the reaction Ru(acac)* → Ru(CH3C(O)CC(CH3)O)* + H* on Ru/Si-terminated CsCl-type RuSi(110), acac: acetylacetonate by harmonic transition-state theory on optB88-vdW//rev-vdW-DF2 (remark: the same calculation in rev-vdW-DF2 missed its lab check on barriers; the barrier may be too low, as DFT didn't follow the whole path) => log10 of the forward rate constant in s⁻¹ (200 °C) 2.8, log10 of the forward rate constant in s⁻¹ (300 °C) 4.4, log10 of the forward rate constant in s⁻¹ (400 °C) 5.6, log10 of the backward rate constant in s⁻¹ (300 °C, per site at unit coverages) 6.4
amorphous InGaZnO4 (cooled at 3 K/ps), O atom (bonded to 1 In, 1 Ga and 1 Zn; 3.29 Å from the defect) at an O vacancy (charge +2; the missing O was bonded to 2 In, 1 Ga and 1 Zn; nearest metals In at 2.0 Å, Zn at 2.1 Å, Ga at 2.3 Å, In at 2.8 Å and In at 2.8 Å) by HSE06 on r²SCAN geometries (remark: such values missed their lab check; a learned potential made the glass; includes a lasting rearrangement of the glass) => quadrupole coupling C_Q of ¹⁷O 5.75 MHz
zinc-blende SiGe, F at an interstitial site (Fᵢ), an ordered alloy, net spin 0 μB at charge +1 and 1 μB at charge 0 by DFT-r2SCAN (remark: the same atoms are lower as another defect; one charge is never the lowest (negative U); from an extrapolated curve; such barriers missed their lab check, and real ones can be far lower) => classical capture barrier from the configuration-coordinate curves (electron capture at charge +1) 0.00 eV, Marcus capture barrier (electron capture at charge +1) 0.00 eV, Marcus capture barrier (hole capture at charge 0) 0.15 eV
a-InGaZnO (In:Ga:Zn = 1:3:6), O atom (bonded to 2 In and 2 Zn; 2.89 Å from the defect) at an O vacancy (charge 0; the missing O was bonded to 1 In and 2 Zn; nearest metals Zn at 1.6 Å, Zn at 1.7 Å, In at 1.9 Å, Zn at 3.0 Å and Zn at 3.0 Å) by LAK on r²SCAN geometries (remark: such values missed their lab check; a learned potential made the glass) => quadrupole coupling C_Q of ¹⁷O -2.85 MHz
Σ5 (310)[001] symmetric tilt grain boundary in bcc Mo by DFT-r2SCAN => radius of the largest interstitial hole, to the nearest nucleus 2.19 Å
monoclinic HfO2 (P21/c), interstitial C, charge +1, C1 symmetry by PBEsol at r²SCAN's lattice => mean distance from C to 2 O neighbours (for the defect's C) 1.417 Å
alpha-alumina (R3̄c), C at an interstitial site (Cᵢ) by DD-RSH-CAM => distance from the C atom to its nearest neighbour, O (charge +4) 1.27 Å, distance from the C atom to its nearest neighbour, O (charge +2) 1.44 Å, distance from the C atom to its nearest neighbour, O (charge 0) 1.28 Å, distance from the C atom to its nearest neighbour, O (charge -1) 1.36 Å, distance from the C atom to its nearest neighbour, O (charge -2) 1.48 Å
the gas-phase ion-pair formation e⁻ + CH3CF=CH2 → CH3CFCH⁺ + H⁻ + e⁻, parent molecule: 2-fluoropropene by ωB97M-V//ωB97X-D3(BJ) (remark: not checked against measurements) => thermochemical threshold energy at 0 K 13.04 eV
a-InGaZnO (In:Ga:Zn = 5:1:6), In atom (with a share of the trapped electrons; neighbours O at 2.15, 2.17 and 2.18 Å; nearest metal Zn at 2.67 Å; 4.34 Å from the defect) at interstitial H (charge -1; as a hydroxyl; nearest metals In at 2.6 Å, In at 2.7 Å, In at 2.7 Å, Zn at 2.8 Å and Ga at 2.9 Å) by LAK ΔSCF on r²SCAN geometries (remark: not checked against measurements; a learned potential made the glass; metals trap two of the electrons, and in HSE06 such forms are almost never as stable as charge +1; includes a lasting rearrangement of the glass; without the cell's charged background, about 0.2 eV higher per unit of positive charge) => core-level In 3d binding-energy shift (relative to its element's mean in the defect-free film) -0.10 eV
the reaction Ru(cyclo[C(CHCH3)CHCHCHCHCH])(CH2CHCHCH2)* → Ru(CH2CHCHCH2)* + cyclo[C(CHCH3)CHCHCHCHCH]* on Ru(0001) by rev-vdW-DF2 (remark: this method puts whole depositions too far uphill) => reaction energy (each species adsorbed separately) -0.41 eV
low-cristobalite SiO₂ (101) facet terminated by single silanols at 4.9/nm², Si atom (in ClH2OSi; bonded to H, O and Cl, and to O of the surface) of the adsorbed product of the step O-SiHCl2* + H2O → O-SiHCl(OH)* + HCl (earlier: SiHCl3 binds at O-H and loses Cl as HCl), coverage 0.61 per nm² by HSE06 ΔSCF on r²SCAN+rVV10 geometries (remark: its lab check passed, but had no case like this; the product may have lower forms) => core-level Si 2p3/2 binding energy (from the vacuum level of the adsorbate-free surface, calibrated to one measured line) 108.55 eV, core-level Si 2p3/2 binding-energy shift (relative to the substrate's own line) -0.14 eV
otherwise clean GaN(10-10), reaction Al(CH3)3(g) + NH2* → NH(Al(CH3)2)* + CH4(g) (exchange with a surface group; the two bonds swap partners) at a surface Ga atom, a neighbouring N bears H, 1.32 nm² cell by transition-state theory on r²SCAN+rVV10 (remark: not checked against measurements) => log10 of the rate of crossing the barrier in s⁻¹ (from the gas at 1 Torr, per free site, 700 °C) 2.7, log10 of the rate of crossing the barrier in s⁻¹ (from the gas at 1 Torr, per free site, 900 °C) 2.2, log10 of the rate of crossing the barrier in s⁻¹ (from the gas at 1 Torr, per free site, 1100 °C) 1.9, log10 of the rate constant of crossing the barrier in s⁻¹ (from the adsorbed state, 700 °C) 5.6, log10 of the rate constant of crossing the barrier in s⁻¹ (from the adsorbed state, 900 °C) 7.0, log10 of the rate constant of crossing the barrier in s⁻¹ (from the adsorbed state, 1100 °C) 8.1
single gas-phase pair of neutral Na and Rb atoms, lowest electronic state found, relative to the separate atoms by scalar-relativistic CCSD(T) (remark: not checked against measurements) => interaction energy (0.2 Å apart) 7814.2 eV, interaction energy (0.25 Å apart) 4910.9 eV, interaction energy (0.3 Å apart) 3216.8 eV, interaction energy (0.35 Å apart) 2191.0 eV, interaction energy (0.4 Å apart) 1551.7 eV, interaction energy (0.45 Å apart) 1139.1 eV
single gas-phase pair of neutral Nb and Mo atoms, lowest electronic state found, spin-unrestricted by scalar-relativistic r²SCAN => expectation value of S² (0.3 Å apart) 0.76, expectation value of S² (0.35 Å apart) 0.76, expectation value of S² (0.4 Å apart) 1.75, expectation value of S² (0.45 Å apart) 1.44, expectation value of S² (0.5 Å apart) 0.77, expectation value of S² (0.6 Å apart) 0.77
conversion of adsorbed NH₃ and adsorbed chlorine into adsorbed NH₂ and adsorbed HCl on Al/Ir-terminated IrAl(110) by harmonic transition-state theory on optB88-vdW//rev-vdW-DF2 (remark: the same calculation in rev-vdW-DF2 missed its lab check on barriers; a lower minimum lies just before the saddle) => log10 of the forward rate constant in s⁻¹ (200 °C, per site at unit coverages) -1.4, log10 of the forward rate constant in s⁻¹ (300 °C, per site at unit coverages) 0.9, log10 of the forward rate constant in s⁻¹ (400 °C, per site at unit coverages) 2.5
Ru atom occupying an W site in amorphous W₄N, mean over sites by PBEsol on r²SCAN geometries (remark: not checked against measurements; a learned potential made the glass) => substitution energy (against bulk Ru and bulk W) -0.14 eV
amorphous Si3N4 with 4.3 NH2 and 4.3 NH per nm², reaction N-H* + Si3H8 → N-SiH(SiH3)2* + H2, 1.16 nm² cell, gas at 10 Pa by transition-state theory on r²SCAN+rVV10 (remark: this method missed its lab check on sticking probabilities; a higher saddle may lie on the way; a lower path may exist; its edge-sharing tetrahedra may be unusually reactive; one patch of a glass that a learned potential made; the slab has a lower form; with estimated vibrations) => log10 of the prefactor of the reaction from the adsorbed state in s⁻¹ (250 °C) 11.1, log10 of the rate constant of the reaction from the adsorbed state in s⁻¹ (250 °C) -1.6
gas-phase reaction CoCp(C2H4)(CO) → CoCp(CO) + C2H4 by a collision-limit estimate on CCSD(T)//PBE0-D3(BJ) (remark: not checked against measurements; a large T1 diagnostic) => log10 of an upper bound on the high-pressure rate constant in s⁻¹ (200 °C) 3.2, log10 of an upper bound on the high-pressure rate constant in s⁻¹ (300 °C) 6.0, log10 of an upper bound on the high-pressure rate constant in s⁻¹ (400 °C) 8.0
clean (111) facet of Cu, reaction Hf(OtBu)4 → Hf(OtBu)3* + OtBu* (Hf(OtBu)4 = tetrakis(tert-butoxo)hafnium) at a full inhibitor layer of 3-hexyne (bound by hexyne → C6H9* + ½ H2; 2.7 per nm²), 1.48 nm² cell by r²SCAN+rVV10 (remark: an unconfirmed saddle) => Bader charge of the reacting Cu atom at the transition state 0.14 e, Bader charge of the reacting Hf atom at the transition state 2.57 e, Bader charge of the reacting O atom at the transition state -1.16 e
Ir(111), with a quarter layer of O in fcc hollows (2×2), B atom (bonded to 3 H, and to 3 Ir of the surface) of intact adsorbed BH3, coverage 0.98 per nm² by r²SCAN+rVV10 (remark: at best metastable, as a reacted form is lower) => shortest bond length B-H 1.20 Å, longest bond length B-H 1.38 Å, shortest bond length B-Ir (to the surface) 2.06 Å, longest bond length B-Ir (to the surface) 2.24 Å, height above the adsorbate-free surface's top heavy atom 0.5 Å
Si(100)-(2×1), with one H on each dimer atom, band of the N-C stretch of CH2 bonded to C and N (mixed with the N-C stretch of CH3 bonded to N; skeletal bend at Hf bonded to three N and Si; the higher in wavenumber of 2 such; 3 modes per cell) at the reacting site after the step Si-H* + Hf(NEtMe)4 → Si-Hf(NEtMe)3* + HNEtMe, 1.2 nm² cell by DFT-PBEsol (remark: not checked against measurements; the product may have lower forms; rough, from few k-points) => infrared intensity (per cell, summed over both in-plane directions) 68 km/mol
a-InGaZnO (In:Ga:Zn = 3:1:1), O atom (bonded to 3 In; 3.25 Å from the defect) at an O vacancy (charge 0; the missing O was bonded to 2 In and 1 Ga; nearest metals Ga at 1.6 Å, In at 1.9 Å, In at 2.6 Å, In at 3.5 Å and In at 3.7 Å) by HSE06 on r²SCAN geometries (remark: such values missed their lab check; a learned potential made the glass; it may ionize in a larger cell) => quadrupole coupling C_Q of ¹⁷O 4.27 MHz
a-InGaZnO (In:Ga:Zn = 4:1:1), In atom (with a share of the trapped electrons; neighbours O at 2.06, 2.20, 2.25 and 2.38 Å; nearest metal In at 2.92 Å; 1.62 Å from the defect) at an O vacancy holding one H (charge -1; as H on metal; the missing O was bonded to 3 In and 1 Ga; nearest metals In at 1.6 Å, In at 1.7 Å, In at 2.5 Å, In at 3.3 Å and In at 3.4 Å) by LAK on r²SCAN geometries (remark: such values missed their lab check, which had only other elements; a learned potential made the glass; it may ionize in a larger cell; metals trap two of the electrons, and in HSE06 such forms are almost never as stable as charge +1) => quadrupole coupling C_Q of ¹¹⁵In -279 MHz, field-gradient asymmetry η 0.34
(001) surface of SnF₄, reaction Sn* + 4 F* + TMEDA(g) → Sn vacancy + SnF4(TMEDA)(g) (TMEDA = tetramethylethylenediamine) at a top Sn atom (originally bonded to 6 F), 1.65 nm² cell by RPBE//r²SCAN+rVV10 (remark: not checked against measurements) => overall reaction energy per atom removed 0.02 eV